Task: estimate the RPBE//rev-vdW-DF2 result for Hacac adsorbed on Co(0001) (Hacac: acetylacetone (enol)) (remark: the same calculation in rev-vdW-DF2 missed its lab check).
Answer: binding energy to the surface (negative if bound) 0.82 eV and formation energy taking CH₄(g), H₂O(g) and H₂(g) as reference states 6.93 eV

Task: estimate the optB88-vdW//rev-vdW-DF2 result for atomic Cl adsorbed on Si-terminated MnP-type RhSi(011) (axes b < a < c) precovered with 3.8 (Cp) per nm² (in-plane cell area 1.58 nm²) (remark: the same calculation in rev-vdW-DF2 missed its lab check on clean surfaces; the layer rearranges into a higher form than its reference, and a lower one may exist; the search may have missed a lower arrangement of the layer).
Answer: binding energy to the surface (negative if bound) -3.08 eV

Task: estimate the HSE06-D3//r2SCAN+rVV10 result for atomic F adsorbed on fluorinated α-Al2O3(1-102), with 8.2 terminal F and 8.2 bridging F per nm² (surface coverage 0.82 /nm²) (remark: not checked against measurements; the gap nearly closes, so it's sensitive to the cell and method; the clean slab may have lower forms; the surface is metastable, as it has a lower form; a bond of the surface opens).
Answer: ΔE_ads (negative means binding) -2.00 eV and energy of adsorption from half an isolated F₂ molecule -1.22 eV

Task: estimate the r2SCAN+rVV10 in VASP result for SiH4 adsorbed on bare In0.5Ga0.5As(110) (coverage 0.69 per nm², intact) (remark: this method missed its lab check; the alloy is an ordered stand-in).
Answer: ΔE_ads (negative means binding) -0.35 eV

Task: estimate the vdW-DF2 result for Hf(OtBu)4 adsorbed on Ru(0001), with a full layer of H in fcc hollows (coverage 0.63 per nm², intact) (remark: not checked against measurements).
Answer: ΔE_ads (negative means binding) -0.86 eV

Task: estimate the rev-vdW-DF2 result for NH₃(ads) on Cl-precovered Rh(111) with an Cl areal density of 7.0 × 10^14 cm⁻² (in-plane cell area 1.01 nm²) (remark: this method missed its lab check on clean surfaces).
Answer: binding energy to the surface (negative if bound) -1.15 eV and shift in adsorption energy vs. the clean surface (positive if weaker) -0.01 eV

Q: What does rev-vdW-DF2 give for Al(CH₃)₃/IrAl(110) with mixed Al/Ir termination (remark: this method missed its lab check; a bond is so stretched that an adsorbate may be little more than its pieces; some starts fell apart, so it may be short-lived)?
A: The binding energy to the surface (negative if bound) is -1.81 eV and the formation energy relative to Al(s), CH₄(g) and H₂(g) is 0.20 eV.

Q: What does rev-vdW-DF2 give for TiBr₄ on Si-terminated C54-TiSi₂(111) (remark: this method missed its lab check; some starts fell apart, so it may be short-lived)?
A: The binding energy to the surface (negative if bound) is -0.99 eV and the formation energy relative to Ti(s), HBr(g) and H₂(g) is -5.88 eV.